DFT results

Calculations on HF cleavage of the Si-O bond of SiH(CH₃)₂-OSiH₃, a cluster model of a silylated oxide or low-k film, in water (microsolvated by 3 extra waters, 1 mol/L etchant, associative route) with ωB97M-V/SMD//B3LYP-D4 (remark: this method missed its lab check) yield an Eel(reactant complex) − Eel(separated reactants) of -20.8 kJ/mol, an Eel(TS1) − Eel(separated reactants) for Si–F bond formation with 2 H transfers of 26.2 kJ/mol, an E_elec rel. to isolated reactants (INT, adduct) of 22.3 kJ/mol, an electronic energy of transition state 2, where the silicon–oxygen bond breaks and 2 hydrogen transfers occur, relative to infinitely separated reactants of 29.0 kJ/mol and an electronic energy ΔE of the product complex referenced to the free reactants of -31.7 kJ/mol. With r2SCAN+rVV10, we obtain for the reaction O-Fe(iPr-amd)* + H2O → O-Fe(OH)* + HiPr-amd (co-reactant's ligand exchange; following O-H* + Fe(iPr-amd)2 → O-Fe(iPr-amd)* + HiPr-amd; the grafted Fe is bonded to one O and one OH of the surface; iPr-amd = N,N'-diisopropylacetamidinato) on α-cristobalite SiO₂(101) surface with a single-silanol density of 4.9 nm⁻² (cell cross-section 1.63 nm² parallel to the surface) (remark: not checked against measurements) an adsorption energy of the reactant before it reacts (negative values mean binding) of -0.80 eV, an energy change on going from the separated reactants to the separated products of 0.67 eV, a reaction energy at the most stable site found, from separated reactants to separated products of 0.31 eV, an energy of the adsorbed products relative to the separated reactants, before desorption of -1.16 eV and an energy cost of desorbing the gaseous product from the surface of 1.83 eV. Calculations on the joint attack of HF and H₃O⁺ on SiF₃-OTi(OH)₃ (a cluster representing titanium silicate) that breaks the Si–O bond in water (3 extra explicit H2O, [preassociated etchant] = 1 M, associative mechanism) with ωB97M-V/SMD//B3LYP-D4 (remark: this method missed its lab check; the metal has fewer neighbors than in many solids, so may react far more easily than its film; the metal may hold too few waters; forms with a further bridge, which can be much lower, were left out) yield an activation free energy at 25 °C (largest rise from the reactants or any earlier minimum, on or off the pathway) of 32.7 kJ/mol and a log10 of the Eyring rate constant per bond (s⁻¹) at 25 °C and 1 M preassociated etchant of 7.1. With r2SCAN+rVV10, we obtain for a surface N atom (bonded to 3 Al, and to Hf of the adsorbate; 0.2 Å above the adsorbate-free surface's top heavy atom) beside reacted Hf(NEtMe)4 (split into C9H24HfN3 (on Al and N) and C3H8N (on Al)) on bare AlN(101̄0) surface (coverage = 0.59/nm2) (remark: other products may be lower) a shortest N–Al bond of 1.89 Å, a longest N–Al bond of 1.97 Å and a N–Hf bond length to the adsorbate of 2.25 Å. Calculations on out-diffusion of B toward the ferromagnetic Ni(100) surface (1.8 B atoms/nm², from the most stable subsurface site within 2.15 Å of the surface to the most stable surface site) with RPBE on rescaled rev-vdW-DF2 geometries (remark: not checked against measurements; a host atom moved far off its site) yield an overall barrier height excluding zero-point energy of 0.57 eV. Calculations on an ordered monolayer of the alkyne C12H5F17 (R-C≡CH → RCC* + ½ H2, R = 1H,1H,2H,2H-perfluorodecyl) on unmodified rhodium (111) (packing density 2.3 molecules/nm², 1 per supercell) with rev-vdW-DF2 (remark: this kind of calculation missed its lab check) yield an adlayer thickness from the outermost atom of the uncoated surface to that of the adsorbates, disregarding hydrogen of 10.3 Å. With ωB97X-D3(BJ), we obtain for the activated complex in the gas-phase protolytic reaction TaBr₅ + CH₃CH(CH₃)OH → Ta(CH₃CH(CH₃)O)Br₄ + HBr (singlet-state reaction) a length of the developing hydrogen–bromine bond of 1.55 Å and a Mayer bond order of the forming H-Br bond of 0.70. Calculations on the reaction Ti(N(CH3)2)2Cl2* + Si* → Ti(N(CH3)2)2Cl* + SiCl* on Si-terminated C54-TiSi2(111) precovered with 8.8 Si per nm² (1.82 nm² of surface per periodic cell) with harmonic transition-state theory on RPBE//rev-vdW-DF2 (remark: the search may have missed a lower arrangement of the layer; the barrier may be too low, as DFT didn't follow the whole path; may be too fast, as any rise to the separated fragments isn't counted) yield a lg(kf/s⁻¹) at 200 °C, site-normalised, unit coverages of 3.2, a lg(kf/s⁻¹) at 300 °C, site-normalised, unit coverages of 4.5 and a lg(kf/s⁻¹) at 400 °C, site-normalised, unit coverages of 5.5.